Relaxed structures from a DFT study of interstitial Cu at the Frank partial of vacancy type in Si (Fd-3m)

They can include metastable forms and reference structures, such as a clean host or a free molecule. Learned potentials proposed many of the starting structures, and made any amorphous part.

The defect in the dipole's cell (CuSi616, charge -1), relaxed in r2SCAN:
617
Lattice="21.269 -20.057 -2.2998 19.0102 20.057 1.6686 0 0 15.3992" pbc="T T T"
Si 34.016 -6.072 -0.576
Si 34.021 -3.679 -0.593
Si 36.249 -2.797 -0.606
Si 31.842 -7.085 -0.538
Si 29.442 -3.168 -0.465
Si 22.968 -13.402 -0.357
Si 23.002 -11.056 -0.36
Si 29.701 -10.62 -0.438
Si 25.226 -10.199 -0.386
Si 25.259 -7.853 -0.385
Si 20.75 -7.283 -0.354
Si 27.43 -6.876 -0.417
Si 20.767 -4.97 -0.351
Si 27.484 -4.535 -0.388
Si 22.978 -4.193 -0.355
Si 18.635 -1.132 -0.375
Si 18.4 -17.285 -0.336
Si 20.677 -16.533 -0.343
Si 20.712 -14.184 -0.338
Si 16.15 -13.314 -0.301
Si 16.187 -10.946 -0.294
Si 18.473 -10.331 -0.327
Si 18.507 -8.008 -0.336
Si 14.023 -6.86 -0.294
Si 14.047 -4.528 -0.33
Si 16.357 -4.158 -0.345
Si 22.905 -1.898 -0.306
Si 25.054 -1.092 -0.256
Si 11.755 -9.681 -0.197
Si 11.73 -7.298 -0.165
Si 7.348 -6.029 -0.087
Si 25.101 1.172 -0.137
Si 7.385 -3.618 -0.043
Si 9.659 -2.874 -0.047
Si 2.801 -0.378 0.047
Si 7.308 0.44 0.134
Si 9.547 -0.346 0.246
Si 30.769 -0.545 0.999
Si 29.259 1.255 0.977
Si 13.202 -1.359 1.271
Si 33.051 -0.523 1.261
Si 39.672 -0.381 1.306
Si 37.417 0.386 1.285
Si 30.71 -6.386 1.399
Si 30.705 -3.986 1.365
Si 32.915 -2.949 1.354
Si 15.482 -1.135 1.425
Si 30.394 3.307 1.383
Si 32.785 3.647 1.368
Si 32.878 6.084 1.406
Si 26.351 -13.276 1.543
Si 26.379 -10.907 1.533
Si 28.562 -9.917 1.497
Si 28.598 -7.541 1.491
Si 24.124 -7.149 1.549
Si 19.675 -1.91 1.546
Si 15.46 1.128 1.522
Si 28.533 7.433 1.478
Si 28.507 9.803 1.513
Si 21.834 -17.291 1.579
Si 24.096 -16.497 1.573
Si 17.29 -14.124 1.612
Si 24.12 -14.138 1.565
Si 19.57 -13.426 1.591
Si 19.609 -11.085 1.593
Si 21.863 -10.321 1.569
Si 15.107 -10.071 1.639
Si 21.897 -7.986 1.569
Si 15.114 -7.728 1.625
Si 17.406 -7.226 1.591
Si 17.439 -4.929 1.579
Si 24.144 -4.815 1.57
Si 19.662 -4.216 1.573
Si 26.342 -3.896 1.557
Si 12.972 -3.642 1.594
Si 21.83 -1.144 1.595
Si 21.815 1.157 1.642
Si 17.571 1.947 1.592
Si 23.963 4.194 1.622
Si 26.259 4.581 1.558
Si 26.261 6.922 1.573
Si 21.783 8.047 1.637
Si 21.792 10.366 1.642
Si 24.07 11 1.602
Si 24.084 13.359 1.62
Si 12.834 -10.613 1.71
Si 26.247 -1.576 1.678
Si 23.98 1.915 1.734
Si 17.368 4.224 1.671
Si 12.774 4.41 1.738
Si 19.566 5.006 1.652
Si 19.547 7.313 1.667
Si 14.986 7.797 1.713
Si 15.013 10.156 1.72
Si 17.239 11.04 1.687
Si 17.264 13.393 1.69
Si 19.52 14.189 1.664
Si 19.546 16.539 1.675
Si 21.82 17.296 1.663
Si 8.405 -6.964 1.823
Si 10.654 -6.347 1.786
Si 10.664 -3.932 1.836
Si 12.796 6.786 1.757
Si 10.552 10.573 1.776
Si 3.964 -3.542 1.911
Si 6.236 -2.791 1.899
Si 3.977 2.798 1.948
Si 10.69 3.138 1.935
Si 6.216 3.653 1.938
Si 6.225 6.043 1.915
Si 8.407 7.037 1.883
Si 6.186 -0.382 2.033
Si 3.944 0.408 1.983
Si 10.572 0.676 2.229
Si 27.963 -0.078 2.387
Si 29.885 -1.093 3.132
Si 12.622 -0.113 3.137
Si 36.318 -0.405 3.22
Si 34.09 0.389 3.199
Si 31.852 -7.105 3.324
Si 34.028 -6.095 3.292
Si 34.049 -3.709 3.274
Si 36.268 -2.803 3.25
Si 33.976 2.81 3.269
Si 36.254 3.565 3.257
Si 29.703 -10.626 3.416
Si 27.459 -6.875 3.437
Si 29.621 -3.432 3.381
Si 16.493 -1.892 3.365
Si 14.246 1.584 3.439
Si 29.564 4.17 3.41
Si 29.585 6.536 3.422
Si 31.853 7.058 3.352
Si 18.405 -17.282 3.511
Si 20.681 -16.529 3.505
Si 20.716 -14.18 3.511
Si 22.973 -13.397 3.493
Si 16.166 -13.316 3.548
Si 23.008 -11.049 3.49
Si 18.471 -10.336 3.523
Si 25.236 -10.193 3.464
Si 18.498 -8.016 3.514
Si 25.271 -7.842 3.468
Si 20.738 -7.295 3.496
Si 20.742 -4.986 3.499
Si 14.047 -4.53 3.519
Si 27.489 -4.524 3.473
Si 16.356 -4.159 3.502
Si 22.945 -4.214 3.493
Si 22.832 -1.927 3.528
Si 18.642 -1.133 3.458
Si 18.603 1.167 3.507
Si 27.298 3.697 3.523
Si 22.878 4.966 3.549
Si 25.17 7.791 3.507
Si 25.163 10.137 3.514
Si 27.431 10.713 3.458
Si 16.188 -10.951 3.555
Si 14.022 -6.862 3.555
Si 24.959 -1.115 3.562
Si 20.754 1.935 3.55
Si 13.979 3.864 3.637
Si 20.665 4.242 3.568
Si 16.168 4.815 3.606
Si 16.156 7.141 3.629
Si 22.886 7.267 3.555
Si 18.38 7.995 3.597
Si 18.392 10.328 3.605
Si 20.644 11.104 3.573
Si 13.892 13.247 3.647
Si 20.669 13.443 3.582
Si 16.116 14.131 3.619
Si 22.945 14.154 3.553
Si 16.135 16.496 3.616
Si 18.392 17.298 3.603
Si 11.752 -9.688 3.653
Si 11.73 -7.302 3.684
Si 24.908 1.15 3.711
Si 11.659 7.476 3.695
Si 11.692 9.862 3.696
Si 13.869 10.871 3.652
Si 7.346 -6.028 3.763
Si 7.383 -3.616 3.807
Si 9.658 -2.873 3.803
Si 9.55 6.309 3.807
Si 2.799 -0.377 3.894
Si 0.548 0.39 3.872
Si 7.356 2.873 3.867
Si 9.542 3.883 3.854
Si 7.307 0.441 3.984
Si 27.182 1.398 3.953
Si 9.547 -0.344 4.097
Si 30.809 0.268 4.93
Si 13.206 -1.358 5.118
Si 33.022 -0.468 5.109
Si 32.923 -2.917 5.196
Si 39.695 -0.381 5.168
Si 37.452 0.389 5.152
Si 30.601 2.902 5.176
Si 32.864 3.656 5.215
Si 30.744 -6.423 5.289
Si 30.783 -4.032 5.288
Si 15.487 -1.134 5.269
Si 32.9 6.084 5.254
Si 21.834 -17.29 5.431
Si 24.096 -16.495 5.424
Si 24.121 -14.135 5.416
Si 19.576 -13.424 5.442
Si 26.353 -13.273 5.395
Si 19.61 -11.084 5.443
Si 26.383 -10.901 5.386
Si 21.865 -10.321 5.419
Si 28.569 -9.917 5.354
Si 21.892 -7.988 5.418
Si 28.609 -7.537 5.354
Si 17.397 -7.235 5.441
Si 24.119 -7.15 5.397
Si 17.426 -4.937 5.429
Si 24.125 -4.82 5.413
Si 19.646 -4.223 5.424
Si 26.314 -3.881 5.399
Si 12.972 -3.64 5.442
Si 19.648 -1.917 5.395
Si 21.796 -1.148 5.444
Si 15.466 1.13 5.362
Si 17.578 1.947 5.428
Si 26.228 4.592 5.441
Si 26.247 6.929 5.431
Si 28.522 7.438 5.356
Si 28.502 9.807 5.378
Si 24.068 10.998 5.447
Si 17.299 -14.123 5.465
Si 15.1 -10.084 5.487
Si 15.105 -7.739 5.474
Si 26.109 -1.578 5.524
Si 21.729 1.152 5.504
Si 17.366 4.224 5.517
Si 23.935 4.194 5.483
Si 19.564 5.005 5.497
Si 19.544 7.313 5.514
Si 21.78 8.046 5.485
Si 21.789 10.365 5.49
Si 17.238 11.039 5.536
Si 17.264 13.392 5.539
Si 24.082 13.359 5.468
Si 19.519 14.189 5.513
Si 19.546 16.54 5.524
Si 21.819 17.299 5.511
Si 12.824 -10.629 5.558
Si 10.654 -6.347 5.634
Si 23.868 1.92 5.594
Si 12.775 4.409 5.588
Si 12.796 6.785 5.608
Si 14.986 7.796 5.564
Si 15.012 10.155 5.572
Si 10.558 10.559 5.637
Si 8.403 -6.958 5.674
Si 10.665 -3.931 5.684
Si 6.234 -2.787 5.748
Si 8.408 7.032 5.737
Si 3.961 -3.538 5.76
Si 3.937 0.408 5.835
Si 3.975 2.798 5.799
Si 10.691 3.138 5.785
Si 6.215 3.651 5.79
Si 6.225 6.04 5.766
Si 6.181 -0.379 5.882
Si 27.712 0.131 5.892
Si 10.579 0.676 6.08
Si 29.743 -0.696 6.788
Si 12.633 -0.111 6.987
Si 34.102 0.398 7.044
Si 34.033 -6.073 7.142
Si 34.047 -3.674 7.129
Si 29.598 -3.176 7.13
Si 36.274 -2.798 7.103
Si 36.325 -0.401 7.073
Si 34.01 2.817 7.127
Si 36.277 3.568 7.116
Si 29.609 3.983 7.147
Si 31.872 -7.115 7.207
Si 16.482 -1.894 7.216
Si 29.606 6.416 7.216
Si 31.851 7.037 7.194
Si 22.978 -13.391 7.345
Si 23.014 -11.039 7.34
Si 29.707 -10.626 7.272
Si 25.244 -10.173 7.314
Si 25.283 -7.814 7.315
Si 20.733 -7.299 7.346
Si 27.475 -6.819 7.281
Si 20.732 -4.992 7.348
Si 27.512 -4.44 7.297
Si 22.932 -4.22 7.342
Si 18.628 -1.135 7.313
Si 14.262 1.584 7.289
Si 27.426 10.721 7.311
Si 18.409 -17.28 7.373
Si 20.685 -16.528 7.361
Si 20.72 -14.177 7.364
Si 16.166 -13.316 7.398
Si 16.187 -10.952 7.405
Si 18.469 -10.338 7.373
Si 18.493 -8.02 7.364
Si 14.018 -6.866 7.404
Si 14.042 -4.533 7.369
Si 16.35 -4.162 7.353
Si 22.771 -1.938 7.386
Si 24.877 -1.117 7.429
Si 18.566 1.164 7.366
Si 20.705 1.937 7.419
Si 27.305 3.696 7.362
Si 20.649 4.244 7.422
Si 22.86 4.97 7.408
Si 22.876 7.27 7.408
Si 25.158 7.8 7.358
Si 18.379 7.994 7.446
Si 25.158 10.144 7.363
Si 20.642 11.105 7.421
Si 20.666 13.444 7.432
Si 22.941 14.159 7.399
Si 11.75 -9.693 7.499
Si 11.726 -7.305 7.533
Si 24.84 1.15 7.547
Si 13.98 3.862 7.487
Si 16.168 4.813 7.455
Si 16.155 7.14 7.48
Si 18.39 10.328 7.455
Si 13.875 10.863 7.511
Si 13.902 13.236 7.511
Si 16.123 14.128 7.474
Si 16.145 16.492 7.473
Si 18.4 17.298 7.457
Si 7.344 -6.016 7.609
Si 11.662 7.471 7.551
Si 11.697 9.855 7.557
Si 7.383 -3.609 7.655
Si 9.66 -2.871 7.651
Si 0.548 0.391 7.739
Si 27.112 1.406 7.702
Si 7.356 2.872 7.718
Si 9.544 3.88 7.706
Si 9.552 6.306 7.66
Si 2.8 -0.378 7.754
Si 7.307 0.44 7.833
Si 9.549 -0.344 7.944
Si 30.732 0.369 8.75
Si 32.956 -0.425 8.926
Si 32.899 -2.868 9.039
Si 13.211 -1.357 8.971
Si 39.672 -0.38 9.03
Si 37.417 0.39 9.025
Si 30.598 2.923 9.041
Si 30.712 -6.331 9.104
Si 30.721 -3.89 9.081
Si 15.493 -1.135 9.128
Si 32.865 3.663 9.063
Si 32.901 6.085 9.103
Si 26.354 -13.266 9.244
Si 26.385 -10.892 9.234
Si 28.568 -9.899 9.197
Si 28.609 -7.51 9.194
Si 24.12 -7.145 9.244
Si 26.318 -3.867 9.237
Si 15.466 1.13 9.226
Si 28.536 7.389 9.158
Si 28.508 9.777 9.203
Si 21.834 -17.288 9.286
Si 24.097 -16.492 9.276
Si 17.293 -14.125 9.317
Si 24.122 -14.131 9.267
Si 19.573 -13.425 9.293
Si 19.609 -11.085 9.293
Si 21.864 -10.319 9.269
Si 15.101 -10.08 9.337
Si 21.893 -7.986 9.266
Si 15.106 -7.736 9.324
Si 17.396 -7.234 9.291
Si 17.426 -4.936 9.28
Si 24.129 -4.816 9.256
Si 19.645 -4.224 9.276
Si 12.974 -3.639 9.292
Si 19.63 -1.918 9.255
Si 21.771 -1.147 9.31
Si 17.578 1.946 9.302
Si 23.938 4.193 9.327
Si 26.235 4.605 9.273
Si 26.248 6.939 9.27
Si 21.774 8.049 9.337
Si 21.787 10.369 9.339
Si 24.06 11.015 9.289
Si 24.079 13.371 9.313
Si 12.826 -10.622 9.407
Si 26.078 -1.573 9.357
Si 21.705 1.154 9.358
Si 23.841 1.92 9.449
Si 17.361 4.222 9.371
Si 12.777 4.406 9.441
Si 19.555 5.006 9.351
Si 19.54 7.314 9.366
Si 14.988 7.793 9.419
Si 15.015 10.153 9.43
Si 17.24 11.039 9.39
Si 17.265 13.392 9.397
Si 19.52 14.189 9.367
Si 19.546 16.54 9.381
Si 21.82 17.297 9.366
Si 8.405 -6.954 9.511
Si 10.656 -6.343 9.482
Si 10.667 -3.929 9.533
Si 12.798 6.782 9.463
Si 10.567 10.551 9.504
Si 3.964 -3.541 9.613
Si 6.236 -2.788 9.6
Si 27.695 0.132 9.61
Si 3.975 2.799 9.65
Si 10.692 3.136 9.636
Si 6.216 3.652 9.641
Si 6.227 6.043 9.618
Si 8.41 7.032 9.589
Si 6.187 -0.381 9.734
Si 3.946 0.409 9.687
Si 10.575 0.674 9.929
Si 29.71 -0.623 10.614
Si 12.626 -0.114 10.838
Si 36.24 -0.393 10.937
Si 33.972 0.398 10.928
Si 31.832 -7.055 11.038
Si 34.009 -6.045 10.992
Si 34 -3.642 10.991
Si 29.583 -3.117 10.998
Si 36.241 -2.789 10.957
Si 33.985 2.82 10.985
Si 36.261 3.565 10.97
Si 29.597 4.033 10.995
Si 31.851 7.046 11.041
Si 29.703 -10.615 11.116
Si 27.478 -6.807 11.127
Si 27.516 -4.426 11.139
Si 16.493 -1.889 11.078
Si 14.251 1.581 11.144
Si 29.6 6.448 11.059
Si 27.428 10.727 11.133
Si 18.395 -17.279 11.225
Si 20.676 -16.527 11.213
Si 20.716 -14.176 11.215
Si 22.975 -13.389 11.194
Si 16.163 -13.31 11.248
Si 23.014 -11.037 11.19
Si 18.47 -10.336 11.222
Si 25.244 -10.168 11.163
Si 18.495 -8.017 11.213
Si 25.286 -7.808 11.162
Si 20.735 -7.298 11.195
Si 20.739 -4.991 11.197
Si 14.049 -4.526 11.219
Si 16.358 -4.156 11.206
Si 22.94 -4.221 11.191
Si 22.775 -1.939 11.238
Si 18.642 -1.132 11.184
Si 18.593 1.167 11.236
Si 27.298 3.718 11.186
Si 25.151 7.839 11.182
Si 25.154 10.171 11.199
Si 16.188 -10.947 11.255
Si 11.756 -9.677 11.347
Si 14.025 -6.857 11.254
Si 24.884 -1.125 11.286
Si 20.74 1.939 11.3
Si 13.98 3.86 11.34
Si 20.65 4.245 11.27
Si 16.169 4.811 11.31
Si 22.86 4.969 11.252
Si 16.158 7.136 11.332
Si 22.879 7.272 11.254
Si 18.381 7.993 11.3
Si 18.394 10.326 11.307
Si 20.645 11.105 11.274
Si 20.67 13.444 11.284
Si 16.119 14.134 11.329
Si 22.945 14.155 11.254
Si 16.134 16.499 11.334
Si 18.392 17.3 11.313
Si 11.733 -7.294 11.382
Si 24.828 1.145 11.391
Si 27.095 1.416 11.42
Si 11.664 7.469 11.407
Si 11.7 9.854 11.42
Si 13.872 10.875 11.363
Si 13.894 13.255 11.369
Si 7.348 -6.029 11.459
Si 7.385 -3.617 11.506
Si 9.66 -2.874 11.502
Si 9.554 6.305 11.512
Si 2.803 -0.378 11.6
Si 0.553 0.392 11.583
Si 7.357 2.872 11.568
Si 9.544 3.88 11.556
Si 7.309 0.44 11.684
Si 9.548 -0.345 11.795
Si 30.457 0.463 12.681
Si 13.203 -1.359 12.821
Si 32.754 -0.424 12.824
Si 37.419 0.392 12.847
Si 32.832 -2.866 12.918
Si 39.672 -0.38 12.864
Si 30.559 2.999 12.901
Si 32.845 3.677 12.916
Si 28.564 -9.898 13.043
Si 28.598 -7.512 13.047
Si 30.688 -6.307 12.962
Si 30.655 -3.863 12.988
Si 15.483 -1.135 12.978
Si 26.203 4.702 13.049
Si 32.897 6.1 12.957
Si 28.525 7.465 12.98
Si 28.505 9.826 13.037
Si 21.835 -17.29 13.131
Si 24.097 -16.494 13.123
Si 24.121 -14.133 13.115
Si 19.566 -13.427 13.143
Si 26.353 -13.268 13.092
Si 19.607 -11.085 13.142
Si 26.382 -10.894 13.083
Si 21.863 -10.32 13.119
Si 21.896 -7.985 13.114
Si 17.409 -7.222 13.142
Si 24.123 -7.145 13.094
Si 17.442 -4.925 13.132
Si 24.144 -4.813 13.103
Si 19.665 -4.212 13.129
Si 26.338 -3.883 13.096
Si 12.973 -3.641 13.143
Si 19.673 -1.906 13.12
Si 15.461 1.129 13.075
Si 26.24 7.011 13.088
Si 24.069 11.002 13.15
Si 17.284 -14.126 13.168
Si 15.114 -10.06 13.187
Si 15.118 -7.719 13.174
Si 26.164 -1.575 13.167
Si 21.826 -1.138 13.182
Si 27.843 0.093 13.221
Si 21.791 1.166 13.233
Si 17.572 1.946 13.152
Si 17.367 4.223 13.223
Si 23.94 4.196 13.17
Si 19.565 5.006 13.205
Si 19.546 7.313 13.218
Si 21.781 8.048 13.187
Si 21.791 10.367 13.19
Si 17.241 11.039 13.239
Si 17.268 13.392 13.245
Si 24.084 13.361 13.169
Si 19.522 14.189 13.216
Si 19.548 16.539 13.229
Si 21.822 17.297 13.215
Si 12.842 -10.595 13.258
Si 10.656 -6.346 13.334
Si 12.777 4.403 13.291
Si 12.801 6.776 13.313
Si 14.988 7.793 13.266
Si 15.017 10.153 13.275
Si 10.548 10.59 13.338
Si 8.406 -6.962 13.368
Si 10.665 -3.931 13.385
Si 6.237 -2.792 13.449
Si 23.953 1.919 13.355
Si 8.408 7.04 13.434
Si 3.965 -3.542 13.462
Si 3.946 0.408 13.535
Si 3.978 2.799 13.499
Si 10.692 3.134 13.486
Si 6.217 3.654 13.489
Si 6.227 6.045 13.466
Si 6.187 -0.383 13.583
Si 10.573 0.674 13.78
Cu 29.613 -0.882 14.441
Si 36.26 -0.4 14.746
Si 12.623 -0.114 14.688
Si 34.003 0.387 14.712
Si 33.954 2.81 14.836
Si 36.239 3.563 14.825
Si 29.568 4.238 14.792
Si 16.487 -1.891 14.922
Si 27.283 3.865 14.92
Si 29.597 6.584 14.883
Si 31.865 7.082 14.891
Si 14.247 1.581 14.993
Si 27.387 1.558 14.964
Si 27.432 10.716 14.998
Si 18.593 1.166 15.076
Si 20.741 1.937 15.134
Si 20.665 4.243 15.123
Si 22.877 4.971 15.103
Si 22.885 7.271 15.106
Si 25.167 7.804 15.059
Si 18.382 7.994 15.149
Si 25.162 10.146 15.067
Si 20.647 11.104 15.124
Si 20.671 13.443 15.134
Si 22.947 14.153 15.105
Si 13.981 3.86 15.19
Si 16.169 4.813 15.159
Si 16.158 7.139 15.181
Si 11.659 7.475 15.244
Si 11.692 9.862 15.246
Si 18.395 10.327 15.156
Si 13.87 10.872 15.201
Si 13.892 13.249 15.198
Si 16.116 14.132 15.171
Si 16.132 16.498 15.17
Si 18.39 17.299 15.155
Si 0.549 0.391 15.424
Si 7.357 2.872 15.417
Si 9.543 3.882 15.403
Si 9.551 6.308 15.356
